Relaxed structures from a DFT study of interstitial O near the interface of amorphous HfO2 on amorphous Al2O3

They can include metastable forms and reference structures, such as a clean host or a free molecule. Learned potentials proposed many of the starting structures, and made any amorphous part.

A periodic cell (Al52Hf40O159), relaxed in r2SCAN:
251
Lattice="11 0 0 0 11 0 0 0 23.3476" pbc="T T T"
Al 3.315 7.166 0.031
O 0.76 4.522 0.151
Hf 0.055 6.564 0.249
Hf 1.201 9.513 0.344
O 2.425 0.18 0.534
Hf 4.703 2.307 0.451
O 9.676 3.089 0.508
O 3.76 5.456 0.538
O 7.126 7.263 0.631
Hf 8.183 1.842 0.8
Hf 4.523 9.997 0.982
O 10.06 8.241 1.145
Hf 8.074 8.952 1.08
O 1.75 7.616 1.172
O 4.432 7.831 1.335
O 8.608 10.985 1.468
O 7.486 4.978 1.594
O 0.991 1.947 1.677
O 6.325 9.833 1.799
Hf 5.369 5.828 1.852
O 4.412 1.154 2.015
O 5.074 3.763 1.958
O 10.193 5.651 2.013
Hf 0.077 3.779 2.152
O 0.876 9.881 2.347
O 7.067 1.767 2.605
O 3.434 9.938 2.656
Hf 2.35 0.732 2.755
O 1.651 4.42 3.039
Hf 2.899 7.998 3.074
Hf 10.662 8.352 3.143
O 8.448 9.038 3.162
Hf 8.438 5.266 3.341
O 3.911 6.282 3.324
Hf 7.391 10.901 3.368
O 9.55 3.484 3.532
O 6.596 6.464 3.491
Hf 5.294 2.631 3.661
O 1.175 7.195 3.697
O 3.48 1.836 4.133
O 9.423 6.969 4.175
O 7.089 3.965 4.337
O 1.26 0.865 4.439
O 8.972 0.562 4.48
O 4.51 4.225 4.606
Hf 2.609 5.157 4.604
Hf 7.463 7.937 4.726
O 6.354 9.75 4.711
Hf 8.393 2.51 5.05
O 3.208 8.52 4.962
O 10.768 9.165 4.973
O 6.457 1.549 5.137
Hf 10.769 0.113 5.482
O 1.902 3.515 5.561
Hf 5.714 5.556 5.625
O 7.751 6.046 5.732
O 5.762 7.586 5.861
O 1.322 6.056 6.03
Hf 4.641 9.281 6.012
O 4.179 0.261 6.063
Hf 2.632 1.631 6.094
O 10.051 5.083 6.11
Hf 10.528 7.184 6.073
O 10.286 2.089 6.178
O 8.576 8.609 6.216
O 3.81 5.868 6.45
O 1.42 0.022 6.822
O 8.097 3.176 6.905
O 4.345 2.812 6.985
Hf 0.632 4.132 7.003
Hf 5.653 1.235 7.171
O 0.916 8.216 7.298
O 9.903 10.624 7.404
O 7.731 0.821 7.485
O 6.275 5.011 7.502
Hf 8.419 5.114 7.471
Hf 2.55 6.964 7.634
Hf 7.925 9.834 7.58
O 5.883 10.114 7.674
O 1.598 2.433 7.821
O 9.595 6.925 7.845
O 3.704 8.697 7.827
Hf 9.424 1.799 8.079
O 10.065 3.812 8.413
O 1.497 5.344 8.382
Hf 0.646 9.941 8.355
O 3.868 0.782 8.64
Hf 4.887 4.031 8.61
O 6.008 2.354 8.909
O 4.137 5.901 9.286
O 10.997 0.827 9.355
O 8.395 9.246 9.372
Hf 4.285 9.924 9.405
O 8.355 5.492 9.519
Hf 2.219 1.661 9.59
O 3.182 3.52 9.649
O 2.128 10.343 9.733
O 2.236 7.317 9.898
Hf 9.42 7.332 9.854
O 10.992 8.673 9.899
O 8.841 2.181 9.981
O 5.803 8.448 10.004
Hf 2.201 5.24 10.265
O 5.858 10.938 10.408
O 0.79 3.829 10.549
Hf 9.572 4.069 10.504
O 5.614 3.983 10.775
Hf 5.633 1.891 10.861
Hf 4.546 7.133 10.855
O 10.495 6.048 11.007
Hf 7.25 9.599 11.065
O 3.74 1.53 11.215
O 3.645 8.953 11.217
Hf 10.193 0.867 11.285
Hf 1.527 8.883 11.323
O 8.367 7.86 11.49
O 1.295 1.478 11.556
O 8.247 0.267 11.759
O 8.229 4.442 12.04
O 3.209 5.945 11.993
O 6.131 6.486 12.029
O 10.161 2.746 12.063
Al 6.496 4.74 12.058
O 0.005 10.122 12.072
Al 0.872 3.195 12.211
Al 2.771 1.222 12.69
O 6.493 2.084 12.689
Al 10.737 6.269 12.761
O 1.116 7.433 12.784
Al 7.481 7.312 12.972
O 6.841 9.081 13.006
O 0.641 4.777 13.115
O 2.162 10.51 13.165
Al 8.138 1.338 13.306
O 2.212 2.88 13.382
O 4.293 0.638 13.602
O 9.887 0.82 13.578
O 9.064 6.326 13.566
Al 2.713 6.606 13.608
Al 0.371 10.67 13.829
O 6.559 4.558 13.856
Al 8.354 4.533 13.965
O 3.531 8.189 13.976
Al 5.65 1.544 14.18
Al 3.58 10.027 14.235
O 8.627 2.806 14.293
O 7.044 0.463 14.52
O 4.354 5.831 14.472
Al 1.512 4.089 14.683
O 6.734 7.26 14.729
Al 6.792 9.703 14.663
Al 10.214 2.096 14.914
O 10.266 9.643 14.924
O 0.826 1.119 14.967
Al 4.874 7.499 14.999
Al 5.369 4.582 15.138
O 1.941 5.841 15.077
O 0.724 9.271 15.173
O 5.15 9.482 15.289
O 5.232 2.754 15.425
O 10.83 3.78 15.354
O 8.066 9.159 15.747
O 8.413 5.185 15.797
O 3.136 10.865 15.758
Al 8.172 7.275 15.897
Al 2.192 1.34 16.045
O 2.397 3.191 15.991
O 9.955 7.073 16.225
O 9.569 1.186 16.292
Al 10.238 5.161 16.434
Al 9.183 10.399 16.42
Al 0.112 8.354 16.582
O 4.276 7.293 16.664
Al 2.317 6.23 16.82
O 5.834 4.878 16.885
Al 4.339 10.295 16.997
Al 5.522 2.356 17.199
Al 7.618 4.684 17.345
O 0.733 5.471 17.338
O 1.65 7.836 17.271
O 5.372 0.666 17.445
O 7.248 2.857 17.4
O 7.329 7.109 17.488
O 10.394 9.713 17.542
Al 8.529 1.682 17.589
O 8.021 0.003 17.7
O 2.523 1.543 17.75
Al 2.544 3.375 17.786
Al 5.585 7.582 17.8
O 9.582 4.387 17.947
O 3.197 5.139 17.924
O 5.481 9.292 18.008
O 2.946 10.07 18.189
O 4.426 3.137 18.435
Al 4.91 4.953 18.475
Al 2.134 8.659 18.73
Al 6.763 10.305 18.678
O 1.168 3.52 18.949
Al 0.176 5.026 19.021
O 7.609 5.133 19.093
O 9.171 2.067 19.153
O 5.295 6.571 19.182
Al 10.69 10.378 19.195
Al 2.695 0.505 19.252
Al 7.982 6.997 19.273
O 0.858 0.629 19.529
O 9.702 6.946 19.499
O 7.58 8.891 19.477
Al 8.818 3.856 19.6
O 0.664 8.995 19.66
O 1.106 6.256 19.964
O 3.058 7.93 19.99
O 6.691 0.447 20.117
Al 0.994 2.29 20.202
O 2.748 1.983 20.302
O 5.35 4.437 20.289
Al 3.97 3.209 20.408
O 9.455 10.769 20.37
Al 8.272 1.278 20.528
O 10.269 4.255 20.548
Al 10.994 7.566 20.457
O 3.794 10.644 20.534
Al 2.682 6.313 20.79
O 7.834 3.041 20.858
Al 5.727 6.101 20.994
O 7.256 7.01 21.001
O 2.975 4.537 21.128
Al 7.245 8.752 21.198
Al 3.994 8.895 21.171
Al 5.282 0.328 21.278
O 5.064 2.255 21.44
O 5.666 9.395 21.581
Al 6.389 3.499 21.651
O 4.335 6.974 21.738
O 0.482 2.424 21.909
Al 9.562 10.626 22.119
O 0.078 8.101 22.165
O 8.503 1.017 22.301
Al 10.384 3.887 22.353
O 6.409 5.11 22.415
O 1.945 6.361 22.435
O 8.397 9.317 22.427
O 9.45 5.557 22.723
O 3.126 8.98 22.795
Al 2.511 4.575 22.91
O 0.094 10.964 22.875
O 5.176 0.413 23.052
O 2.833 2.813 23.238
Al 1.355 1.566 23.285
O 6.635 2.734 23.301
Al 7.788 5.739 23.342

A periodic cell (Al52Hf40O159, charge +1, net moment 1 μB), relaxed in r2SCAN:
251
Lattice="11 0 0 0 11 0 0 0 23.3476" pbc="T T T"
Al 3.313 7.153 0.042
O 0.757 4.502 0.153
Hf 0.058 6.539 0.252
Hf 1.198 9.484 0.338
Hf 4.704 2.272 0.441
O 9.674 3.068 0.51
O 2.428 0.151 0.555
O 3.759 5.443 0.551
O 7.118 7.253 0.618
Hf 8.179 1.824 0.812
Hf 4.508 9.985 1.003
Hf 8.07 8.931 1.086
O 1.75 7.598 1.185
O 10.051 8.212 1.156
O 4.42 7.819 1.357
O 8.597 10.968 1.488
O 7.48 4.975 1.594
O 0.977 1.919 1.68
Hf 5.365 5.8 1.847
O 6.317 9.813 1.802
O 4.417 1.122 2.018
O 5.07 3.735 1.957
O 10.185 5.623 2.022
Hf 0.053 3.746 2.136
O 0.88 9.856 2.352
O 7.074 1.757 2.642
O 3.443 9.915 2.717
Hf 2.331 0.698 2.754
O 1.654 4.389 3.002
Hf 2.89 7.975 3.098
Hf 10.656 8.334 3.144
O 8.434 9.019 3.174
Hf 8.441 5.261 3.334
O 3.906 6.261 3.34
Hf 7.371 10.872 3.363
O 9.531 3.466 3.534
O 6.593 6.447 3.5
Hf 5.273 2.605 3.659
O 1.159 7.167 3.692
O 3.448 1.823 4.12
O 9.415 6.963 4.184
O 7.066 3.966 4.346
O 1.234 0.826 4.44
O 8.936 0.534 4.507
O 4.496 4.213 4.592
Hf 2.585 5.1 4.552
Hf 7.452 7.923 4.736
O 6.321 9.722 4.71
Hf 8.363 2.495 5.04
O 3.189 8.397 5.041
O 10.758 9.147 4.983
O 6.421 1.553 5.176
Hf 10.733 0.094 5.485
O 1.836 3.491 5.533
Hf 5.75 5.524 5.593
O 7.762 6.027 5.733
O 5.719 7.534 5.856
O 1.383 6.061 6.018
Hf 4.631 9.272 6.01
O 4.136 0.235 6.074
Hf 2.589 1.613 6.063
O 10.078 5.114 6.134
Hf 10.523 7.195 6.09
O 10.273 2.073 6.176
O 8.546 8.617 6.231
O 3.863 5.608 6.666
O 1.403 0.01 6.838
O 4.251 2.781 6.885
O 8.111 3.181 6.892
Hf 0.632 4.136 7.013
Hf 5.606 1.243 7.197
O 0.898 8.215 7.309
O 9.892 10.63 7.418
O 6.302 5.022 7.515
Hf 8.426 5.115 7.491
O 7.689 0.836 7.567
Hf 2.562 6.955 7.583
Hf 7.917 9.845 7.608
O 5.862 10.104 7.672
O 1.595 2.441 7.831
O 3.689 8.687 7.843
O 9.572 6.948 7.864
Hf 9.409 1.808 8.071
Hf 4.668 4.165 8.348
O 10.057 3.821 8.415
O 1.451 5.39 8.4
Hf 0.663 9.952 8.361
O 3.871 0.804 8.673
O 5.875 2.532 8.818
O 3.94 6.064 9.283
O 10.997 0.822 9.367
O 8.436 9.282 9.396
Hf 4.3 9.925 9.413
Hf 2.19 1.676 9.619
O 8.367 5.503 9.552
O 3.169 3.582 9.66
O 2.131 10.362 9.767
Hf 9.401 7.316 9.887
O 1.937 7.428 9.865
O 0.034 8.624 9.948
O 8.852 2.194 9.988
O 5.836 8.475 10.007
Hf 2.103 5.25 10.296
O 5.844 0.016 10.405
O 0.786 3.755 10.538
Hf 9.566 4.064 10.525
Hf 5.516 2.04 10.763
O 5.532 4.109 10.831
Hf 4.692 7.075 10.883
O 10.538 6.041 11.027
O 3.634 8.818 11.145
Hf 7.25 9.678 11.072
O 3.674 1.548 11.232
Hf 10.169 0.883 11.284
Hf 1.52 8.951 11.432
O 8.388 7.932 11.503
O 1.255 1.453 11.606
O 8.236 0.32 11.767
O 3.17 6.053 11.925
O 8.247 4.412 12.043
O 10.155 2.732 12.112
Al 6.523 4.72 12.096
O 6.219 6.489 12.05
O 10.944 10.132 12.079
Al 0.861 3.192 12.234
O 6.423 2.143 12.618
Al 2.725 1.23 12.721
Al 10.734 6.301 12.82
O 1.109 7.476 12.839
Al 7.509 7.369 12.982
O 6.805 9.125 12.989
O 0.658 4.797 13.097
O 2.123 10.43 13.154
Al 8.095 1.401 13.297
O 2.257 2.931 13.339
O 9.016 6.35 13.511
O 9.807 0.759 13.65
Al 2.746 6.616 13.612
O 4.205 0.664 13.653
Al 0.31 10.689 13.84
O 6.606 4.608 13.884
Al 8.384 4.58 13.975
O 3.519 8.214 13.982
Al 5.584 1.611 14.126
O 8.638 2.844 14.295
Al 3.559 10.026 14.259
O 4.394 5.897 14.402
O 6.981 0.546 14.474
Al 6.795 9.795 14.639
Al 1.576 4.061 14.669
O 6.714 7.303 14.722
O 0.88 1.182 14.844
Al 10.22 2.097 14.893
Al 4.88 7.557 15.002
Al 5.379 4.647 15.119
O 2.033 5.782 15.072
O 10.793 9.639 15.156
O 5.197 2.845 15.347
O 10.891 3.74 15.324
O 5.157 9.517 15.279
O 10.761 6.773 15.478
O 8.171 9.215 15.583
O 8.501 5.277 15.796
O 3.01 10.759 15.779
Al 8.061 7.358 15.907
Al 2.177 1.317 16.047
O 2.422 3.158 15.989
O 9.635 1.193 16.293
Al 9.334 10.393 16.34
Al 10.34 5.083 16.398
Al 0.176 8.503 16.439
O 9.79 7.328 16.512
O 4.31 7.342 16.666
Al 2.281 6.239 16.817
O 5.884 4.899 16.858
Al 4.331 10.306 16.992
Al 5.511 2.406 17.105
O 5.284 0.738 17.232
O 1.672 7.915 17.172
O 7.26 2.835 17.304
Al 7.685 4.634 17.295
O 0.74 5.485 17.399
Al 8.511 1.63 17.546
O 7.307 7.212 17.507
O 10.452 9.761 17.589
O 8.032 10.943 17.614
O 2.483 1.528 17.756
Al 2.562 3.367 17.784
Al 5.57 7.638 17.84
O 9.6 4.322 17.897
O 3.221 5.155 17.882
O 5.519 9.36 18.041
O 2.971 10.066 18.218
O 4.439 3.152 18.399
Al 4.937 4.967 18.441
Al 2.126 8.656 18.712
Al 6.898 10.227 18.716
O 1.196 3.531 18.964
O 7.636 5.117 19.03
O 9.117 2.037 19.121
Al 0.178 5.029 19.055
O 5.305 6.574 19.189
Al 10.717 10.384 19.228
Al 2.704 0.5 19.267
Al 8.008 6.958 19.274
O 9.727 6.857 19.526
O 7.672 8.847 19.527
O 0.882 0.625 19.591
Al 8.829 3.824 19.568
O 0.675 8.978 19.682
O 1.128 6.247 19.987
O 3.069 7.918 19.968
O 6.712 0.426 20.089
Al 1.032 2.299 20.215
O 2.785 1.991 20.293
O 5.389 4.424 20.269
Al 4.009 3.21 20.392
O 9.463 10.779 20.385
Al 8.275 1.274 20.532
O 10.273 4.218 20.536
Al 0.006 7.548 20.465
O 3.792 10.639 20.559
Al 2.703 6.307 20.799
O 7.864 3.046 20.875
Al 5.719 6.081 20.998
O 7.268 6.956 21.007
O 3.015 4.53 21.138
Al 7.263 8.696 21.232
Al 3.994 8.887 21.163
Al 5.301 0.3 21.266
O 5.09 2.238 21.436
O 5.683 9.367 21.548
Al 6.406 3.485 21.657
O 4.333 6.966 21.742
O 0.494 2.414 21.917
Al 9.56 10.621 22.13
O 0.085 8.085 22.181
O 8.485 0.999 22.315
Al 10.379 3.866 22.345
O 6.384 5.09 22.435
O 1.949 6.34 22.446
O 8.411 9.298 22.442
O 9.449 5.534 22.725
O 3.127 8.964 22.8
Al 2.517 4.555 22.912
O 0.093 10.954 22.892
O 5.176 0.378 23.048
O 2.834 2.789 23.246
Al 1.353 1.541 23.288
O 6.636 2.717 23.315
Al 7.781 5.726 23.331

A periodic cell (Al52Hf40O159, charge +1, net moment 1 μB), relaxed in r2SCAN:
251
Lattice="11 0 0 0 11 0 0 0 23.3476" pbc="T T T"
Al 3.3 7.141 0.028
O 0.747 4.493 0.15
Hf 0.047 6.53 0.244
Hf 1.194 9.471 0.332
Hf 4.697 2.272 0.442
O 2.424 0.141 0.549
O 9.667 3.063 0.513
O 3.751 5.439 0.545
O 7.094 7.245 0.622
Hf 8.17 1.819 0.809
Hf 4.5 9.975 0.984
Hf 8.054 8.921 1.089
O 1.736 7.581 1.18
O 10.04 8.209 1.151
O 4.407 7.823 1.338
O 8.581 10.963 1.49
O 7.478 4.973 1.586
O 0.971 1.913 1.673
Hf 5.36 5.816 1.841
O 6.304 9.809 1.798
O 4.411 1.133 2.017
O 5.066 3.748 1.956
O 10.185 5.628 2.025
Hf 0.04 3.74 2.13
O 0.896 9.823 2.355
O 7.064 1.764 2.639
Hf 2.343 0.71 2.744
O 3.451 9.925 2.704
O 1.648 4.385 2.987
Hf 2.873 7.996 3.086
Hf 10.649 8.311 3.136
O 8.425 9.015 3.172
Hf 8.425 5.265 3.326
O 3.886 6.282 3.318
Hf 7.359 10.875 3.352
O 9.519 3.47 3.528
O 6.59 6.457 3.492
Hf 5.275 2.642 3.663
O 1.158 7.147 3.71
O 3.451 1.852 4.116
O 9.406 6.961 4.19
O 7.053 3.975 4.344
O 1.231 0.857 4.413
O 8.927 0.542 4.485
Hf 2.561 5.128 4.521
O 4.481 4.255 4.603
Hf 7.444 7.924 4.737
O 6.315 9.728 4.706
Hf 8.353 2.501 5.034
O 3.187 8.435 5.019
O 10.75 9.155 4.964
O 6.415 1.571 5.177
Hf 10.729 0.115 5.442
O 1.832 3.523 5.527
Hf 5.739 5.531 5.646
O 7.752 6.032 5.743
O 5.701 7.541 5.85
O 1.41 6.08 6.042
Hf 4.629 9.297 5.995
O 4.14 0.265 6.08
Hf 2.599 1.652 6.051
O 10.097 5.135 6.133
Hf 10.543 7.211 6.084
O 10.257 2.073 6.156
O 8.534 8.623 6.235
O 1.406 0.049 6.795
O 3.888 5.626 6.763
O 4.267 2.825 6.913
O 8.108 3.205 6.883
Hf 0.655 4.177 7.026
Hf 5.61 1.28 7.206
O 0.912 8.249 7.29
O 9.891 10.639 7.386
Hf 8.442 5.132 7.495
O 7.693 0.848 7.563
O 6.323 5.055 7.566
Hf 2.57 6.983 7.621
Hf 7.922 9.852 7.613
O 5.868 10.113 7.672
O 1.613 2.471 7.82
O 3.698 8.713 7.837
O 9.597 6.964 7.862
Hf 9.41 1.827 8.053
Hf 0.658 10 8.303
O 10.068 3.83 8.402
Hf 4.688 4.202 8.416
O 1.433 5.435 8.435
O 3.909 0.839 8.675
O 5.898 2.554 8.833
O 10.983 0.858 9.335
O 3.92 6.112 9.386
O 8.452 9.258 9.393
Hf 4.351 9.961 9.383
Hf 2.217 1.759 9.623
O 8.407 5.521 9.56
O 3.158 3.645 9.694
O 2.136 10.425 9.712
Hf 9.46 7.316 9.887
O 1.94 7.501 9.858
O 0.056 8.68 9.91
O 8.832 2.218 9.974
O 5.843 8.468 10.035
Hf 2.032 5.314 10.343
O 5.912 0.01 10.376
O 0.806 3.711 10.508
Hf 9.581 4.06 10.519
Hf 5.582 2.02 10.777
O 5.544 4.096 10.842
O 10.632 5.988 10.984
Hf 4.658 7.144 10.969
O 3.667 8.938 11.148
Hf 7.285 9.647 11.08
O 3.729 1.553 11.227
Hf 10.167 0.921 11.25
Hf 1.584 9.146 11.314
O 8.434 7.888 11.512
O 1.309 1.459 11.575
O 8.261 0.306 11.758
O 8.262 4.415 12.037
O 3.042 6.194 11.997
O 10.978 10.255 12.026
O 10.182 2.733 12.119
Al 6.539 4.735 12.089
O 6.219 6.501 12.075
Al 0.903 3.163 12.22
O 6.452 2.097 12.638
O 0.559 7.848 12.606
Al 2.771 1.223 12.714
Al 10.739 6.232 12.822
Al 7.558 7.343 13.004
O 6.867 9.105 13.003
O 0.719 4.755 13.056
O 2.143 10.416 13.149
Al 8.109 1.353 13.313
O 2.285 2.894 13.357
O 4.24 0.628 13.642
O 9.071 6.28 13.556
O 9.799 0.739 13.688
Al 2.86 6.542 13.774
Al 0.306 10.689 13.838
O 6.608 4.571 13.869
O 1.062 7.195 13.851
Al 8.383 4.534 13.997
O 3.617 8.192 13.961
Al 5.614 1.568 14.147
O 8.63 2.804 14.299
Al 3.596 9.999 14.252
O 4.474 5.889 14.419
O 7.008 0.502 14.5
Al 1.565 4.004 14.699
O 6.81 7.298 14.747
Al 6.859 9.745 14.671
O 0.88 1.183 14.847
Al 10.216 2.103 14.91
Al 4.975 7.56 15.021
Al 5.416 4.606 15.138
O 2.143 5.641 15.182
O 10.824 9.645 15.18
O 10.847 3.8 15.316
O 5.209 9.496 15.296
O 5.219 2.806 15.366
O 8.241 9.186 15.622
O 8.433 5.174 15.807
O 3.044 10.735 15.769
Al 8.225 7.311 15.923
O 2.404 3.1 16.016
Al 2.177 1.27 16.057
O 9.99 7.058 16.205
O 9.677 1.202 16.336
Al 10.242 5.156 16.438
Al 0.102 8.422 16.432
Al 9.365 10.399 16.351
O 4.368 7.319 16.667
O 5.858 4.865 16.887
Al 2.271 6.183 16.876
Al 4.351 10.27 16.998
Al 5.511 2.375 17.135
O 1.652 7.871 17.131
O 5.295 0.705 17.267
Al 7.648 4.623 17.335
O 7.254 2.815 17.354
O 0.71 5.467 17.372
O 7.378 7.156 17.504
Al 8.528 1.631 17.573
O 10.401 9.66 17.606
O 8.049 10.946 17.625
O 2.481 1.478 17.767
Al 2.55 3.316 17.805
Al 5.636 7.607 17.83
O 9.579 4.337 17.935
O 3.197 5.133 17.965
O 5.547 9.328 18.038
O 2.977 10.024 18.208
O 4.422 3.121 18.412
Al 4.922 4.948 18.471
Al 2.12 8.615 18.676
Al 6.907 10.218 18.712
O 1.161 3.494 18.953
Al 0.154 5.004 19.044
O 9.138 2.029 19.149
O 7.613 5.095 19.076
O 5.34 6.562 19.189
Al 10.701 10.331 19.227
Al 2.693 0.456 19.268
Al 8.014 6.938 19.288
O 9.732 6.836 19.522
O 7.665 8.825 19.529
O 0.865 0.581 19.58
Al 8.816 3.812 19.595
O 0.687 8.943 19.672
O 3.067 7.882 19.941
O 1.123 6.215 19.969
O 6.713 0.404 20.098
Al 1.004 2.258 20.204
O 2.759 1.96 20.292
O 5.359 4.411 20.276
Al 3.982 3.182 20.396
O 9.456 10.746 20.388
Al 8.273 1.255 20.54
Al 0.013 7.52 20.46
O 10.261 4.212 20.55
O 3.788 10.613 20.55
Al 2.695 6.277 20.782
O 7.845 3.021 20.881
Al 5.722 6.071 20.995
O 7.277 6.946 21.032
O 2.993 4.504 21.14
Al 3.985 8.857 21.144
Al 7.254 8.688 21.234
Al 5.292 0.281 21.264
O 5.075 2.22 21.431
O 5.669 9.35 21.555
Al 6.386 3.47 21.652
O 4.325 6.949 21.73
O 0.48 2.393 21.912
Al 9.556 10.601 22.133
O 0.073 8.074 22.173
O 8.491 0.987 22.318
Al 10.376 3.853 22.345
O 6.373 5.075 22.429
O 1.938 6.329 22.432
O 8.396 9.289 22.449
O 9.439 5.527 22.728
O 3.108 8.948 22.781
Al 2.507 4.545 22.911
O 0.086 10.939 22.896
O 5.171 0.375 23.045
O 2.825 2.78 23.247
Al 1.347 1.53 23.283
O 6.628 2.707 23.311
Al 7.767 5.725 23.318
